Computed values

Within r2SCAN+rVV10, Cd₅TeSe₄ (101̄1) in P3m1 (remark: perhaps lowered by a distortion) is found to have a surface energy σ of 0.47 J/m^2.